1. C54 TiSi2 in Fddd, Li substituting for Ti, 12.5% Li: PBEsol density of states N(E) averaged over approximately EF ± 0.4 eV 0.393 states/eV per atom
2. MgScPd6 in P4/mmm, neutral magnesium antisite on the scandium site, 32 atoms/cell: vdW-DF3-opt1 density of states N(E) averaged over approximately EF ± 0.4 eV 0.837 states/eV per atom
3. Sr3Cu2Ga7 in C2/m: r2SCAN+rVV10 density of states N(E) averaged over approximately EF ± 0.4 eV 0.369 states/eV per atom
4. Sc8Se3S4 in C2/m, neutral Se interstitial, 30-atom cell: HSE06 density of states N(E) averaged over approximately EF ± 0.4 eV 0.388 states/eV per atom
5. Mo7CrN8 in P3m1, F substituting for N (site 4 of 4), 4.17% F: PBEsol density of states N(E) averaged over approximately EF ± 0.4 eV 0.436 states/eV per atom
6. YScRhNi in F-43m, zirconium at the scandium position, 1/8 substitution: PBEsol density of states N(E) averaged over approximately EF ± 0.4 eV 0.642 states/eV per atom
7. LaZnGa3 in I4mm: r2SCAN density of states N(E) averaged over approximately EF ± 0.4 eV 0.243 states/eV per atom
8. Ta2NbIr in P42/mmc, neutral tantalum antisite on the iridium site, 32 atoms/cell: r2SCAN+SOC density of states N(E) averaged over approximately EF ± 0.4 eV 0.583 states/eV per atom
9. Fe4Pt5Ni4 in P-1, neutral iron antisite on the platinum site (next to 4 Fe and 8 Pt), 26 atoms/cell: PBEsol density of states N(E) averaged over approximately EF ± 0.4 eV 1.017 states/eV per atom, DOS spin polarization near EF -45.63 %, total spin moment per cell 34.03 Bohr magnetons, largest atomic spin magnetic moment 2.913 Bohr magnetons
10. Ta2PdS6 in C2/m, V substituting for Ta, 25% V: rev-vdW-DF2 density of states N(E) averaged over approximately EF ± 0.4 eV 0.174 states/eV per atom
11. WRuO4 in Cmmm: revTPSS density of states N(E) averaged over approximately EF ± 0.4 eV 0.450 states/eV per atom
12. NbRuFePt in Pmmm, neutral Ru vacancy, 32-atom cell: PBEsol density of states N(E) averaged over approximately EF ± 0.4 eV 0.841 states/eV per atom, DOS spin polarization near EF -24.72 %, total spin moment per cell 13.41 Bohr magnetons, largest atomic spin magnetic moment 1.990 Bohr magnetons